Crystal	System	Method	Result
OH-terminated SiO2(101) (α-cristobalite, single silanols, 4.9 OH nm⁻²)	etch step (*O)2SiF2 + HBr(g) → (*O)SiBrF2 + *OH (HBr breaking the Si-O back bond; once the site has reacted with 1 HF), 1.63 nm² surface cell	r²SCAN+rVV10	Si-Br distance at the transition state (a bond that the reaction forms) 2.69 Å; O-H distance at the transition state (a bond that the reaction forms) 1.10 Å; bromine–hydrogen separation in the transition state for the bond that breaks 1.81 angstrom; silicon–oxygen separation in the transition state for the bond that breaks 1.76 angstrom
Si(111):Br with one Br per top Si	etch step (*Si)3SiBr + HBr(g) → (*Si)2SiBr2 + *SiH (HBr breaking the Si-Si back bond), 1.15 nm² surface cell	r²SCAN+rVV10	r(Si-Br) at the TS, bond formed 3.00 angstrom; r(Si-H) at the TS, bond formed 1.67 angstrom; bromine-hydrogen distance in the transition-state geometry, for the bond that breaks 2.13 angstrom; Si-Si distance at the transition state, a bond that the reaction breaks 2.71 angstrom; lower bound on the imaginary frequency of the first-order saddle point 303 cm-1